| compound | system | theory | remark | result |
|---|---|---|---|---|
| perovskite-type SrTiO<sub>3</sub> in which barium replaces 1 of the strontium atoms in 4 formula units | (110) film, +2% epitaxial strain, Pm phase, pseudocubic setting a ≤ b | r2SCAN+rVV10 | not checked against measurements; for one orientation of the dopants; omits the quantum motion that keeps real SrTiO3 non-polar; includes local shifts around the defects | mean polar displacement of Ti along a 0.078 Å; mean polar displacement of Ti along b 0.078 Å; mean polar displacement of Ti along c 0.127 Å |
| anatase-phase TiO<sub>2</sub> doped with 3 Ti-site and 1 interstitial Sc per 16-formula-unit cell | most stable configuration found, fully relaxed cell, P1 symmetry, ideal anatase axes with a ≤ b | r2SCAN+rVV10 | not checked against measurements; includes local shifts around the defects | mean polar displacement of Ti along a 0.008 Å; mean polar displacement of Ti along b 0.013 Å; mean polar displacement of Ti along c 0.005 Å |
| anatase TiO2 with 1 Ca for Ti and 2 interstitial H in 8 formula units | lowest arrangement found, stress-free, space group P1, the ideal anatase cell's axes a ≤ b | PBEsol | not checked against measurements; includes local shifts around the defects | mean polar displacement of Ti along a 0.003 Å; mean polar displacement of Ti along b 0.039 Å; mean polar displacement of Ti along c 0.045 Å |
| a (101) superlattice of rutile TiO2 and SiO2 | 1 and 1 cation planes in turn, stress-free, space group P21, the ideal rutile cell's axes | LDA | not checked against measurements; undoped rutile TiO2 comes out much too soft | mean polar displacement of Ti along a 0.000 Å; mean polar displacement of Ti along b 0.111 Å; mean polar displacement of Ti along c 0.000 Å |
| Ruddlesden-Popper phase Sr<sub>5</sub>Ti<sub>4</sub>O<sub>13</sub> | (001) film at +3% biaxial strain, space group Cmc21, the ideal Ruddlesden-Popper cell's axes a ≤ b | r2SCAN+rVV10 | not checked against measurements | mean polar displacement of Ti along a 0.125 Å; mean polar displacement of Ti along b 0.125 Å; mean polar displacement of Ti along c 0.000 Å |
| anatase-phase TiO<sub>2</sub> with 1 Bi substituted for Ti and 1 H inserted interstitially in a cell of 8 formula units | most stable configuration found, fully relaxed cell, P1 symmetry, ideal anatase axes with a ≤ b | PBEsol | not checked against measurements; includes local shifts around the defects | mean polar displacement of Ti along a 0.024 Å; mean polar displacement of Ti along b 0.043 Å; mean polar displacement of Ti along c 0.052 Å |
| perovskite CaTiO3 with 1 Ca for Ti and 1 O vacancy in 8 formula units | lowest arrangement found, stress-free, space group P1, pseudocubic axes a ≤ b ≤ c | r2SCAN+rVV10 | not checked against measurements; includes local shifts around the defects | mean polar displacement of Ti along a 0.008 Å; mean polar displacement of Ti along b 0.067 Å; mean polar displacement of Ti along c 0.028 Å |
| anatase TiO<sub>2</sub> supercell of 16 formula units with 1 Sr and 2 Ta substituting for Ti | most stable configuration found, fully relaxed cell, C2 symmetry, ideal anatase axes with a ≤ b | r2SCAN+rVV10 | not checked against measurements; includes local shifts around the defects | mean polar displacement of Ti along a 0.002 Å; mean polar displacement of Ti along b 0.002 Å; mean polar displacement of Ti along c 0.000 Å; ionic polarization from formal charges 1.8 μC/cm² |
| rutile TiO<sub>2</sub> with 2 Sc_Ti and 1 V_O per 8-f.u. cell | lowest arrangement found, (110) film clamped to the lattice of IrO2, space group Imm2, the ideal rutile cell's axes a ≤ b | LDA | not checked against measurements; for one orientation of the dopants; undoped rutile TiO2 comes out much too soft; includes local shifts around the defects | mean polar displacement of Ti along a 0.061 Å; mean polar displacement of Ti along b 0.061 Å; mean polar displacement of Ti along c 0.000 Å; ionic polarization from formal charges 10.1 μC/cm² |
| perovskite BaTiO3 | (001) film at +2% biaxial strain, space group Amm2, pseudocubic axes a ≤ b | LDA | not checked against measurements | mean polar displacement of Ti along a 0.137 Å; mean polar displacement of Ti along b 0.137 Å; mean polar displacement of Ti along c 0.000 Å |
| Ruddlesden-Popper phase Sr<sub>4</sub>Ti<sub>3</sub>O<sub>10</sub> | (001) film at +2% biaxial strain, space group Aea2, the ideal Ruddlesden-Popper cell's axes a ≤ b | LDA | not checked against measurements | mean polar displacement of Ti along a 0.074 Å; mean polar displacement of Ti along b 0.074 Å; mean polar displacement of Ti along c 0.000 Å |
| perovskite-type SrTiO<sub>3</sub> in which calcium replaces 4 of the strontium atoms in 8 formula units | single SQS, (001) film under +3% biaxial strain, space group Pm, pseudocubic axes a ≤ b | PBEsol | not checked against measurements; the perovskite cell's tilts and polarity may come from its cation order; for one orientation of the dopants; omits the quantum motion that keeps real SrTiO3 non-polar; includes local shifts around the defects | mean polar displacement of Ti along a 0.201 Å; mean polar displacement of Ti along b 0.143 Å; mean polar displacement of Ti along c 0.000 Å |